First-principles data

crystal, case, theory, remark, "trap energy E_T − E_V for the -1/-2 transition, with E_V of 4H-SiC [eV]"
Al on Si's site with added H near the interface of nitrided SiO2 on 4H-SiC(11-20), "interface 1, depth 2.1 Å on the 4H-SiC side", TASK, one site in one model; a metastable level in HSE06; the passivant doesn't stay bonded at the defect; its depth differs with its charge; the same calculation in HSE06 missed its lab check, 1.80